Calculated properties

cubic Bi1 K2 O6 Ru1 (Fm-3m, #225), keeping the K<sub>2</sub>NbRuO<sub>6</sub> lattice by MACE-MPA-0 (machine-learned potential) -> G<sub>Hill</sub> 70.61 GPa, modulus of elasticity (Hill average) 187.4 GPa, elastic stiffness c11 368.4 GPa, elastic stiffness c12 87.10 GPa, elastic stiffness c44 42.78 GPa, Voigt-Reuss-Hill Poisson ratio ν<sub>VRH</sub> 0.327
Rh5AgP (P4/mmm) by PET-OMat-S (machine-learned potential) -> G<sub>Hill</sub> 78.03 GPa, modulus of elasticity (Hill average) 206.9 GPa, elastic stiffness c11 289.0 GPa, elastic stiffness c12 157.1 GPa, elastic stiffness c13 146.4 GPa, elastic stiffness c33 303.9 GPa
MgGeO3 (P21/m) by MACE-MPA-0+D3(BJ) (machine-learned potential) -> G<sub>Hill</sub> 33.28 GPa, modulus of elasticity (Hill average) 84.89 GPa, Voigt-Reuss-Hill Poisson ratio ν<sub>VRH</sub> 0.276
tetragonal B1 Ga1 In2 P4 (I-42m, #121) by PBEsol -> G<sub>Hill</sub> 47.87 GPa, modulus of elasticity (Hill average) 121.3 GPa, elastic stiffness c11 126.7 GPa, elastic stiffness c12 62.46 GPa, elastic stiffness c13 65.60 GPa